[DFT (PBEsol)] lattice diffusion of Pd in fcc Au (remark: the same calculation in r2SCAN missed its lab check): energy difference between substitutional Pd and the most stable state of Pd there = 0.00 eV, excess energy of the Pd_Au–V_Au defect complex over the most favorable Pd state there = 0.63 eV